First-principles data

| Formula | System | Theory | Remark | Result |
|---|---|---|---|---|
| clean Mo(110) | reaction MoOF4 → MoOF3* + F* at a full inhibitor layer of aniline (bound by aniline → C6H6N* + ½ H2; 2.6 per nm²), less one molecule per cell,, 1.54 nm² supercell, gas pressure 10 Pa | transition-state theory on rev-vdW-DF2//r²SCAN+rVV10 | not checked against measurements; from a constrained structure, not a true saddle; with estimated vibrations | log10(forward TOF / s⁻¹) at 400 °C, without the back reaction 4.2 |
| hydroxylated m-ZrO₂(1̄11) with 4.5 bridging OH/nm² | reaction MoOCl4 → MoOCl3* + Cl*, 1.33 nm² supercell, gas pressure 10 Pa | transition-state theory on rev-vdW-DF2//r²SCAN+rVV10 | this method missed its lab check on sticking probabilities; includes a rearrangement of the surface; other bonds change too; the product can fall back, so it assumes a further step that takes 1 s; with estimated vibrations | log10 of the net rate per site in s⁻¹ at 150 °C, for this reaction in the absence of competing ones 2.0; log10 of the net rate per site in s⁻¹ at 250 °C, for this reaction in the absence of competing ones 1.6; log10 of the net rate per site in s⁻¹ at 350 °C, for this reaction in the absence of competing ones 1.3; log10 of the net rate per site in s⁻¹ at 450 °C, for this reaction in the absence of competing ones 0.2 |
| H-adatom-covered β-Mo₂N(001) (Mo/N-terminated) | lateral cell area: 1.08 nm² | rev-vdW-DF2 | at best metastable in rev-vdW-DF2 | φ (coverage 16.7 nm⁻²) 5.90 eV; q_Bader per adsorbate (average, 16.7 nm⁻²) -0.28 e; φ (coverage 20.4 nm⁻²) 5.94 eV; q_Bader per adsorbate (average, 20.4 nm⁻²) -0.22 e; φ (coverage 22.2 nm⁻²) 5.37 eV; q_Bader per adsorbate (average, 22.2 nm⁻²) -0.17 e |
| Ge(110) with adsorbed H covering the rest of the surface | band of the bend of GeH bonded to three Ge (4 modes per cell) at the reacting site before the step GeH3* → GeH* + H2(g) (at two bonded surface atoms (Ge-GeH3 and Ge-H)), A_cell = 1.4 nm² | rev-vdW-DF2 | not checked against measurements | IIR per cell (E ⊥ surface) 2.7 km/mol |
| an isolated pair of neutral Mn and Sr atoms | lowest electronic state found, head-on collision, by centre-of-mass energy | scalar-relativistic MP2 | not checked against measurements | minimum approach distance at an energy of 1 eV 2.874 Å; minimum approach distance at an energy of 10 eV 1.520 Å; minimum approach distance at an energy of 100 eV 1.022 Å; minimum approach distance at an energy of 300 eV 0.803 Å; minimum approach distance at an energy of 1000 eV 0.578 Å; minimum approach distance at an energy of 3000 eV 0.3995 Å |
| gaseous 1,4-di-tert-butyl-1,4-diazabutadiene (tBu-dad) | C atom (bonded to 3 H and C; one of 6 alike), free molecule | HSE06 ΔSCF on r²SCAN+rVV10 geometries | - | C 1s XPS binding energy on the vacuum scale with single-line experimental calibration 290.21 eV; XPS chemical shift of C 1s vs. C bonded to 4 H in CH₄(g) -0.63 eV |
| a 3-atom Pt cluster on bare tetragonal W2N(001), of the β-Mo2N type | lowest form found, unreacted with the surface | r²SCAN+rVV10 | this method missed its lab check; a much lower form may have been missed; rests on an intact structure that is metastable against reacting with the surface; the slab's magnetism may be an artefact; the surface is metastable, as it has a lower form; the flat form isn't level | −E_form per atom of the adsorbed cluster, relative to isolated adatoms (positive = stable) -0.28 eV; energy required to detach a single atom from the cluster onto the bare surface as an isolated adatom 0.50 eV; excess energy per atom relative to the bulk metal -0.20 eV; average binding energy per atom of the supported cluster, free-atom reference (positive = bound) 6.31 eV |
| interstitially dissolved C at the Σ3 (111)[11̄0] symmetric tilt grain boundary in CsCl-type NiAl | segregant areal density 1.76 nm^-2 | r²SCAN + Landauer transport | this method missed its lab check on pure metals' clean boundaries; may not be converged | increase in resistance-area product over the clean boundary 0.253 fΩ m²; area-specific resistance 0.953 fΩ m²; mean electron reflectivity 50.7 %; areal Landauer conductance 0.5324 ×10¹⁵ S/m² |